Simulation summary

According to HSE06, interstitial O in amorphous InGaZnO4 (at a site where it rests at charge 0 as a peroxide ion, with O bonded to Ga at 2.05 Å, and O bonded to In at 2.15 Å, In at 2.21 Å, In at 2.65 Å) (remark: a learned potential made the glass; not checked against measurements, and a related check on crystals missed; a single hole may be bound too weakly; one site in one model) has an effective U parameter (correlation energy) of -0.59 eV.

At the r²SCAN ΔSCF level, an O atom (neighbours Ga at 1.84 Å (which has 4 O), Ga at 1.88 Å (5 O), In at 2.24 Å (5 O); 3.86 Å from the defect) at an O vacancy (charge +2; the missing O was bonded to 2 In and 1 Ga; nearest metals In at 2.1 Å, In at 2.7 Å, Ga at 3.0 Å, Ga at 3.1 Å and Ga at 3.2 Å) in amorphous In-Ga-O with In:Ga = 1:1 (remark: not checked against measurements; a learned potential made the glass; includes a lasting rearrangement of the glass; without the cell's charged background, about 0.2 eV higher per unit of positive charge) shows an O 1s XPS binding energy shift vs. the mean over O atoms in the defect-free film of -0.01 eV.

At the r²SCAN with HSE06 band edges level, phosphorus replacing oxygen (P_{O}) in B-Ta₂O₅ (site 8f (2 × Ta, mean bond length 1.92 Å)) (remark: an unsure finite-size correction; the host's gap is unsure; this method missed its lab check) shows a charge-state transition level (5+/7+) referenced to the VBM of 2.62 eV and a charge-state transition level (5+/7+) under the CBM of 2.12 eV.

At the r²SCAN level, an O atom (bonded to 2 Ga and 1 Zn; 2.94 Å from the defect) at an O vacancy holding one H (charge +1; as H on metal; the missing O was bonded to 2 Ga and 1 Zn; nearest metals Ga at 1.8 Å, Zn at 2.0 Å, Ga at 2.5 Å, Zn at 3.1 Å and Ga at 3.3 Å) in amorphous Ga-Zn-O with Ga:Zn = 2:1 (remark: not checked against measurements; a learned potential made the glass; without the cell's charged background, about 0.2 eV higher per unit of positive charge; with the core hole its sign may differ) shows an initial-state O 1s core-level binding energy shift relative to the O average in the defect-free film of -0.04 eV and a defect-induced initial-state shift in the O 1s binding energy of the same atom of -0.15 eV.